Simulation summary

According to PET-OMat-S (machine-learned potential), TiMoHf2 (Fm-3m) (remark: without LO-TO splitting) has a highest optical phonon frequency at Γ of 176 cm-1.

According to SevenNet-l3i5 (machine-learned potential), W2MoGeSi5 (Cm) (remark: without LO-TO splitting) has a highest optical phonon frequency at Γ of 468 cm-1.